gaseous InMe2(OSiMe3), name: dimethyl(trimethylsiloxo)indium
functional: binary-encounter-Bethe (BEB) theory on G0W0 levels//ωB97X-D3(BJ)
remark: not checked against measurements
10 eV total electron ionisation (EI) cross-section: 0.0827 Å²
12 eV total electron ionisation (EI) cross-section: 0.967 Å²
15 eV total electron ionisation (EI) cross-section: 3.61 Å²
20 eV total electron ionisation (EI) cross-section: 9.62 Å²
30 eV total electron ionisation (EI) cross-section: 17.9 Å²
50 eV total electron ionisation (EI) cross-section: 24.6 Å²

Cr segregant at the N-terminated Ru(0001)/TiN(111) coincidence interface, solute occupying the most compressed Ru site, one per 1.01 nm², surface cells matched 16:13, rotated by 13.9°, TiN strained 0.3% and 0.3%
functional: r2SCAN meta-GGA
remark: not checked against measurements; an idealized interface, with no sites tried inside the TiN
segregation energy relative to a substitutional site in bulk Ru (negative = favorable segregation): -1.03 eV

Al2SbAs (space group P-4m2), interstitial Mn, an ordered alloy
functional: DD-RSH-CAM
Mn–Al nearest-neighbour bond length for charge +2: 2.80 Å
Mn–Al nearest-neighbour bond length for charge +1: 2.80 Å

reactant complex of the gas-phase ligand exchange Hf(N(CH3)2)4 + Al(CH3)2Cl → Hf(N(CH3)2)3Cl + Al(N(CH3)2)(CH3)2, singlet state
functional: ωB97M-V//ωB97X-D3(BJ)
remark: not checked against measurements
H_rel (298 K, separated reactants as zero): -133.3 kJ mol⁻¹

HfO2 (polar orthorhombic Pca2₁) doped with Sc on 6.25% of the cation sublattice and charge-balanced by vacancies on 1.56% of O sites, (001)-oriented film at +1% biaxial strain, single Hf30Sc2O63 special quasirandom structure, lowest unconstrained polarization-switching path found for 32 formula units
functional: r2SCAN+rVV10
remark: not checked against measurements; the path passes a structure below both polar states
activation barrier for ferroelectric switching: 34.2 meV per formula unit

InP (space group F-43m) doped with 3.1×10²⁰ cm⁻³ Sn occupying 1.56% of the P sublattice, ordered neutral dopants, r2SCAN+rVV10 lattice parameters of the pristine host, spin-orbit coupling neglected
functional: LAK on r2SCAN geometries
remark: not checked against measurements; its carriers are neither clearly free nor bound; the valence band edge is ill-defined
theoretical average majority-spin in-gap impurity band energy relative to the VBM: 0.13 eV
theoretical bottom of the majority-spin impurity band in the band gap, measured from the valence band maximum: 0.01 eV
theoretical energy above Ev of the top of the majority-spin impurity band in the band gap: 0.24 eV
degree of filling of the spin-majority impurity band in the forbidden gap: 99 %
weight of the majority-spin in-gap impurity states on the Sn site: 22 %
degree of localisation of the majority-spin in-gap impurity band on the atoms neighbouring Sn: 17 %

amorphous In-Zn oxide (In:Zn = 1:1), O atom (bonded to 1 In and 2 Zn; 2.88 Å from the defect) at an O vacancy (charge +2; the missing O was bonded to 2 In and 2 Zn; nearest metals Zn at 2.4 Å, In at 2.5 Å, Zn at 2.7 Å, In at 2.8 Å and Zn at 2.9 Å)
functional: r2SCAN meta-GGA
remark: not checked against measurements; a learned potential made the glass; without the cell's charged background, about 0.2 eV higher per unit of positive charge; with the core hole its sign may differ
ΔEB(O 1s, initial state) with respect to the pristine-film O average: 0.01 eV
initial-state chemical shift of the O 1s XPS binding energy from the same atom's defect-free value: 0.05 eV

a free-standing (111) film of 6 cation layers cut from polar orthorhombic (Pca21) HfO2, polar axis c, with 1 × (OH⁻ added on the positive face and H⁺ added on the negative face), doped with 2 La for Hf and 1 O vacancy per 45 Å² cell, dopants in the outermost cation layer at the polarization's negative face
functional: one-shot HSE06 on r2SCAN+rVV10 orbitals and geometries
remark: the same calculation in r2SCAN+rVV10 missed its lab check; includes a lasting rearrangement of the host
E_seg(La) relative to mid-slab sites (negative if the segregated site is preferred): -1.048 eV per La

pristine (10-10) facet of β-phase Si3N4, Si atom (in Cl2Si; bonded to 2 Cl, and to 2 N of the surface) of reacted SiCl4 (split into Cl2Si (on N) and 2 × Cl (on Si)), adsorbate coverage of 0.76 per nm²
functional: HSE06 ΔSCF on r2SCAN+rVV10 geometries
remark: its lab check passed, but had no case like this; other products may be lower
Si 2p3/2 core ionization energy (relative to the vacuum level of the surface with no adsorbate, calibrated using one experimental peak): 108.59 eV
EB(Si 2p3/2) − EB(substrate Si 2p3/2): 1.16 eV

MoSi2 thermal ALD using MoCl5 first, SiH4 second and H2 third, on the Mo/Si-terminated tetragonal MoSi2(110) substrate, doses: 10 Pa for 2 s then 100 Pa for 10 s then 100 Pa for 10 s, with 5 s purges
functional: a mean-field microkinetic model on optB88-vdW//rev-vdW-DF2 (worse than guessing on published processes)
remark: this model missed its lab check; some by-products' volatility is assumed; a dose's limit may be the assumed depth at some temperatures
low-temperature edge of the ALD window for temperatures scanned from 50 to 400 °C: 250 °C
maximum ALD window temperature in a 50–400 °C scan: 400 °C

InGaZnO4 (space group #10), nitrogen-nitrogen pair (N_{O}–N_{O}), row-ordered Ga/Zn, q = +2, S = 1, on the O site with 2 Ga + 2 Zn (mean 1.99 Å) and the O site with 3 In + 1 Zn (mean 2.12 Å), near-C1 symmetry
functional: r2SCAN on HSE06 geometries
remark: the ground state is unsure
total net spin on gallium atoms: 0.06 electrons
total net spin on indium atoms: 0.04 electrons
total net spin on nitrogen atoms: 1.61 electrons
total net spin on oxygen atoms: 0.18 electrons
total net spin on zinc atoms: 0.10 electrons

hydroxylated wurtzite ZnO(0001) slab with 5.6 bridging OH per square nanometre, etch step *Zn + *OH + HF(g) + NH3(g) → *Zn-F + H2O(g) + NH3(g) (HF turning OH into H2O, with NH3 as the proton's relay), 1.08 nm² surface cell
functional: r2SCAN+rVV10
remark: the polar slab has an unscreened field; the saddle covers only a later part of the step
outward dipole moment of the cell at the TS relative to the unreacted surface: -0.27 e Å